{"formula": "KMnO4", "sg": "Pnma, No. 62", "observed": "formation enthalpy -837.2 kJ/mol, or -1.446 eV/atom (298.15 K)", "xc": "r²SCAN", "E_form [eV atom⁻¹]": -1.6}